Q: What does r2SCAN+U give for Li1 Mo1 O4 Si1 (No. 63)?
A: The electron effective mass along c is 0.77 m_e, the conduction-band effective mass along a is 1.9 m_e and the electron effective mass along b is 2.4 m_e.

Task: estimate the r2SCAN+rVV10 result for Br2 Cl4 K2 Nb1 (No. 12).
Answer: mean atoms-in-molecules (AIM) basin volume for K 21.9 Å³, mean atoms-in-molecules (AIM) basin volume for Nb 12.3 Å³, mean atoms-in-molecules (AIM) basin volume for Br 36.1 Å³ and mean atoms-in-molecules (AIM) basin volume for Cl 31.0 Å³

Task: estimate the r2SCAN+SOC result for Cl6 H2 Si1 (No. 15).
Answer: energy separation of the spin-split valence bands 0.00 meV, valence-band spin-splitting strength α_v 0.00 eV Å, conduction-band spin splitting Δ_c 0.00 meV and spin-splitting strength α in the conduction band 0.00 eV Å

Task: estimate the r²SCAN result for CaYAuIn (P4mm).
Answer: E_f -0.7 eV per atom

Task: estimate the r²SCAN result for Cu1 Ga2 O10 Se3 (No. 53).
Answer: conduction-band effective mass along a 5.9 m_e

Q: What does r²SCAN give for S3 Sc1 Y1 (No. 62)?
A: The mean atoms-in-molecules (AIM) basin volume for Y is 14.4 Å³, the mean atoms-in-molecules (AIM) basin volume for Sc is 10.1 Å³ and the mean atoms-in-molecules (AIM) basin volume for S is 26.1 Å³.

Task: estimate the r²SCAN result for CaNiIn4 (Pmma).
Answer: calculated electronic band gap 0.0 eV

When RbSb2F7 (P21/c) is measured, the density is 4.328 g/cm³ (monoclinic).
Q: What does r2SCAN+rVV10 give for RbSb2F7 (P21/c)?
A: The distance to the convex hull is 0.0 meV atom⁻¹, the cohesive energy per atom is 3.95 eV per atom, the theoretical density is 4.51 g/cm3 and the energy of formation including the spin-orbit interaction is -2.677 eV per atom.

Task: estimate the r2SCAN+rVV10 result for C₆H₈BKN₄ (No. 36).
Answer: in-plane electron effective mass 2.0 m_e, density of states effective mass for electrons 2.2 m_e, electron effective density of states (Nc) at 300 K 8.4e+19 cm^-3, gap to the next-higher conduction band 0.07 eV, hole effective mass m_h* 18 m_e and hole effective mass parallel to the layers 18 m_e

Q: What does r²SCAN give for Ga1 Nb1 O8 Sr4 (No. 14)?
A: The energy separation between the two highest valence bands is 0.00 eV.

Task: estimate the r²SCAN result for Ag2 Ca4 Ge1 (No. 166).
Answer: bare conduction-electron plasma energy E_p 3.20 eV, smallest eigenvalue of the unscreened plasma frequency tensor 3.13 eV, energy of the lowest plasmon mode 10.73 eV, plasmonic FOM (−Re ε/Im ε) at 633 nm 0.40, absorptance averaged over the solar spectrum in the opaque limit 40 % and daylight transmittance of a 10 nm film 33 %

Task: estimate the r²SCAN result for Cu2 Dy1 Gd1 O2 Se2 (No. 99).
Answer: first-neighbor distance r(Dy–O) 2.23 angstrom, first-neighbor distance r(Gd–O) 2.27 angstrom and first-neighbor distance r(Cu–Se) 2.50 angstrom

Q: What does r²SCAN give for Mg2Zr3NiIr2Al (Amm2)?
A: The D(E_F) with spin-orbit interaction is 0.66 per eV per atom and the cohesive energy including spin-orbit coupling is 5.21 eV per atom.

Task: estimate the r²SCAN result for Co1 Ni2 (No. 139).
Answer: elastic shear modulus 102 GPa, E 265 GPa, ν 0.30, theoretical density 9.24 g/cm3, K 224 GPa and universal elastic anisotropy (A_U) 1.8

Task: estimate the r2SCAN+U+rVV10 result for Br6 Cr1 Sr2 (No. 14).
Answer: net spin moment 0.4 μB/atom

Task: estimate the r²SCAN result for Y3Ag2Ga9 (Immm).
Answer: interband part of Im ε(ω) at a photon energy of 0.5 eV 74, interband part of Im ε(ω) at a photon energy of 0.75 eV 42, interband part of Im ε(ω) at a photon energy of 1 eV 34, interband part of Im ε(ω) at a photon energy of 1.25 eV 30, interband part of Im ε(ω) at a photon energy of 1.5 eV 27 and interband part of Im ε(ω) at a photon energy of 2 eV 27